Computed values

Crystal  Space group  Method  DOS at the Fermi level [per eV per atom]
Co₆MgAs₃P  P-6m2  r²SCAN  0.31